Simulation summary

band alignment (HSE06, as a correction to r2SCAN) run on PbBi6O20P4 (P-1, no. 2), (0 0 1) surface plane, against: InP (remark: about 0.9 eV more on a face of like energy) finished: HSE06 CBO vs. InP = 1.68 eV
HSE06 run on Mn3PdO8·4H2O (P-1, no. 2) finished: calculated smallest direct gap = 2.79 eV, calculated fundamental gap including spin–orbit effects = 2.79 eV